[PBEsol ΔSCF on r²SCAN+rVV10 geometries] bare monoclinic HfO2(-111), surface Hf atom (bonded to 5 O, and to Cl of the adsorbate; 0.8 Å below the adsorbate-free surface's top heavy atom) beside the adsorbed product of the step TiCl3* → TiCl2* + Cl* (earlier: TiCl4 dissociates at its bond to Cl), coverage 0.76 per nm² (remark: its lab check passed, but had no case like this; the product may have lower forms; less sure for a transition metal in a compound): Hf 4f7/2 chemical shift referenced to the substrate's own Hf 4f7/2 line = 0.03 eV